{"compound": "Ti3AlB4", "space_group": "P-6m2", "method": "r²SCAN", "cell volume per atom [A^3/atom]": 10.7}
{"compound": "lithium lutetium sulfide LiLuS2", "space_group": "R-3m", "method": "r²SCAN", "shear modulus [GPa]": 35, "Young's modulus E [GPa]": 87}
{"compound": "fluorite-type PtGa2", "space_group": "Fm-3m", "method": "r²SCAN", "total solar absorptance of a smooth, flat surface [%]": 22, "Q_LSP (−ε′/ε″) at 800 nm": 3.12, "reflectance R at λ = 800 nm [%]": 90, "visible light transmission (VLT) at 10 nm film thickness [%]": 50}
{"compound": "zinc beryllium selenide ZnBeSe2", "space_group": "Pmc21", "method": "HSE", "cell volume per atom [A^3/atom]": 19.9}
{"compound": "RhSi3As3", "space_group": "Cm", "method": "r²SCAN+rVV10", "remark": "without LO-TO splitting", "ω_max(Γ) [1/cm]": 458}
{"compound": "Mg4ScO4N", "space_group": "I4/mmm", "method": "r²SCAN", "cell volume per atom [A^3/atom]": 9.9}
{"compound": "beryllium oxide BeO", "space_group": "Pbca", "system": "temperature: 300, bands: hse06, carriers: holes, doping: 19", "method": "AMSET (r²SCAN's bands fitted to HSE06's, with spin-orbit coupling)", "Fröhlich scattering fraction for holes in the impurity-free crystal at 300 K [%]": 71, "p-type conductivity at p = 10¹⁹ cm⁻³ and 300 K (AMSET) [S/cm]": 29, "S (AMSET, p = 10¹⁹ cm⁻³, T = 300 K) [uV/K]": 387}
{"compound": "scandium titanium silver carbide Sc2TiAg3C2", "space_group": "R-3m", "method": "r²SCAN", "cell volume per atom [A^3/atom]": 15.4}